Calculated properties

amorphous InGaZnO4 of low density (4.75 g/cm³), O atom (bonded to 2 In and 1 Ga; 2.73 Å from the defect) at an O vacancy holding two H (charge 0; as two H on metals; the missing O was bonded to 2 In and 1 Ga; nearest metals Ga at 1.7 Å, In at 2.0 Å, In at 2.4 Å, Ga at 3.3 Å and Zn at 3.8 Å) | DFT-r2SCAN (remark: such values missed their lab check; a learned potential made the glass) | quadrupole coupling C_Q of ¹⁷O: 5.49 MHz | field-gradient asymmetry η: 0.28